ordered Ge0.25Si0.75O2 (P2/m), neutral vacancy on the oxygen sublattice (V_{O}) (site 2 of 4), relative to the pure elements, supercell of 48 atoms
functional: DFT (r2SCAN)
defect formation enthalpy ΔHf: 4.74 eV